1. beta-Mn2V2O7 (C2/m, monoclinic): r²SCAN (remark: doubtful) hole conductivity effective mass (directional harmonic mean) 0.657 m_e
2. HfSn3O8 (I-42m), at 7.5 GPa: GGA-PBEsol hole conductivity effective mass (directional harmonic mean) 1.797 m_e
3. HfSi2O6 (C222, orthorhombic): WC (remark: doubtful) hole conductivity effective mass (directional harmonic mean) 1.905 m_e
4. CsNaCl2 (Cmcm, orthorhombic): revPBE+D3(BJ) hole conductivity effective mass (directional harmonic mean) 1.786 m_e
5. CsPb2I5 (I4/mcm, tetragonal): GGA-PBE hole conductivity effective mass (directional harmonic mean) 0.976 m_e
6. cubic SrZrO3 (Pm-3m, cubic): GGA-PBE (remark: doubtful) hole conductivity effective mass (directional harmonic mean) 1.266 m_e
7. rutile SnO2 (P42/mnm, tetragonal): GGA-PBE hole conductivity effective mass (directional harmonic mean) 1.460 m_e
8. Ga2B2N3As (Pmm2), at 1 GPa: r2SCAN+rVV10 hole conductivity effective mass (directional harmonic mean) 1.262 m_e
9. Ta3BiN4O4 (Cm, monoclinic): r²SCAN (remark: doubtful) hole conductivity effective mass (directional harmonic mean) 1.161 m_e
10. Sn2Sc2SeTe4 (Cm, monoclinic): GGA-PBE hole conductivity effective mass (directional harmonic mean) 0.245 m_e
11. Fe3AlO6 (R3), -0.8% uniaxial strain along [0001]: GGA-PBE hole conductivity effective mass (directional harmonic mean) 1.349 m_e, largest local spin magnetic moment μ_spin 3.775 Bohr magnetons, energy difference ΔE with respect to the unstrained lattice 0.507 meV/atom, uniaxial stress (tension positive) -1.865 GPa
12. Ba3B2N4 (P212121, orthorhombic), biaxial ε∥ = +0.8%, (001) plane: GGA-PBEsol (remark: doubtful) hole conductivity effective mass (directional harmonic mean) 4.195 m_e
13. ScGaAl2S6 (R3): r²SCAN hole conductivity effective mass (directional harmonic mean) 0.973 m_e
14. HfNbNO3 (P21), -1.5% biaxial strain in the (001) plane, other dimensions held: GGA-PBEsol (remark: doubtful) hole conductivity effective mass (directional harmonic mean) 1.629 m_e
15. Hf2ZrTiO8 (C222, orthorhombic): GGA-PBEsol (remark: doubtful) hole conductivity effective mass (directional harmonic mean) 2.997 m_e
16. Pb2Hg2SeSTe2 (Pmm2, orthorhombic): mBJ hole conductivity effective mass (directional harmonic mean) 0.719 m_e